Calculated properties

HfTi2C [Cmmm] by MACE-MPA-0 (machine-learned potential) => min. optical phonon freq. at Γ (imag. as negative) 95.09 cm^-1
orthorhombic barium tin oxide Ba₂SnO₄ [Pbam] by DFT-HSE06 => calculated bandgap energy 3.60 eV
Rb2AuI [R-3m] by DFT-r2SCAN => electron effective mass 0.52 mₑ
tetragonal intermetallic Sc₂IrPd [P4/mmm] by rev-vdW-DF2 => min. optical phonon freq. at Γ (imag. as negative) 91.48 cm^-1
trigonal Hf₃C₂N [P-3m1] by DFT-PBEsol => D(E) averaged from about 0.2 eV below to about 0.2 eV above EF 0.160 states/eV per atom, Hill-averaged shear modulus GH 200.8 GPa, Young's modulus (Voigt–Reuss–Hill average) 478.5 GPa, elastic stiffness coefficient c11 524.2 GPa, elastic stiffness coefficient c12 123.6 GPa, elastic stiffness coefficient c13 131.8 GPa
tetragonal intermetallic Fe₇Ga [I4/mmm] by MACE-MPA-0 (machine-learned potential) => volume per atom 12.1 A^3/atom
rhombohedral ordered AuGaS₁.₅Se₀.₅ [R3m] by rVV10 => D(E) averaged from about 0.2 eV below to about 0.2 eV above EF 0.345 states/eV per atom
hexagonal ordered BCl₁.₅I₁.₅ [P-6], pressure: 0.5 GPa by HSE06+D3 (remark: without LO-TO splitting) => top zone-centre optical mode 950 cm^-1
monoclinic tantalum titanium silicide TaTiSi₄ [Cm] by WC (remark: doubtful: it includes the strain energy of another functional's geometry) => formation enthalpy -0.18 eV per atom
SnGe2SeTeS [Cm] by DFT-r2SCAN (remark: doubtful: it relaxed to a cell whose proportions differ from the given one's by over 8%) => calculated bandgap energy 0.17 eV
ZrAlN2 [I41/amd] by PET-OMat-S (machine-learned potential) => formation enthalpy -1.29 eV per atom
B4PAsSb2 [R3m], +1% uniaxial strain along [11-20], other dimensions held by DFT-PBEsol => E_strained − E_unstrained 1.246 meV/atom, longitudinal stress in uniaxial tension (+) or compression (−) 2.608 GPa
monoclinic ordered Ba₀.₅Ca₀.₅N₆ [Pm] by SCAN+rVV10 (remark: doubtful) => harmonic mean of the directional hole effective masses 4.091 mₑ
monoclinic potassium lithium thorium oxide K₂Li₂ThO₄ [C2/m] by M08-SO => calculated bandgap energy 6.61 eV
orthorhombic intermetallic CaLaPdAg [Amm2] by DFT-r2SCAN => λep 0.372, electronic mean free path ℓ at 300 K 5.725 nm
tetragonal ordered Mg₀.₂₅Hg₀.₂₅Zn₀.₅Te [P-4m2], lattice parameters set to CdHgZn₂Te₄ values by DFT-HSE06 (remark: without LO-TO splitting) => top zone-centre optical mode 278 cm^-1
tetragonal silver thallium iodide AgTlI₂ [I4/mcm] by DFT-HSE06 => calculated bandgap energy 2.24 eV
tetragonal intermetallic TaPd₂Cu [I4/mmm] by HISS+SOC => D(E) averaged from about 0.2 eV below to about 0.2 eV above EF 0.386 states/eV per atom, Fermi-surface average of vF 2.598 10⁵ m/s
orthorhombic intermetallic Ba₂Cu [Amm2] by DFT-r2SCAN => ρ_calc 4.324 g/cm^3, avg. NN distance rNN 3.348 Å, lattice constant a 5.031 Å, b lattice parameter 4.240 Å, unit-cell edge length c 12.18 Å, ⟨dNN⟩ (Cu site, 7-fold coordination) 3.359 Å
Pd3Pt5Ag [Imm2] by r2SCAN+SOC (remark: doubtful: it includes the strain energy of another functional's geometry) => energy relative to the composition-weighted average of Pt₈Ag and Pd₈Ag in their I4/mmm forms -23.54 meV/atom
tetragonal intermetallic Zr₃CuZn₂ [P4mm] by vdW-DF2 => D(E) averaged from about 0.2 eV below to about 0.2 eV above EF 0.726 states/eV per atom
trigonal intermetallic AgNiIn₃ [P3m1] by PBEsol+DMFT => maximum PM-phase persistent d-shell moment 0.012 μ_B, maximum equal-time d-shell moment 0.942 μ_B, quasi-particle mass in units of the bare band mass 1.111
cubic intermetallic TaHfWMo [F-43m] by PET-OMat-S (machine-learned potential) (remark: without LO-TO splitting) => top zone-centre optical mode 185 cm^-1
double perovskite LiLa₂NbO₆, +1% (001) biaxial strain, out-of-plane dimension fixed by DFT-PBEsol => E_strained − E_unstrained 1.807 meV/atom, avg. in-plane stress (+ = tension) 2.234 GPa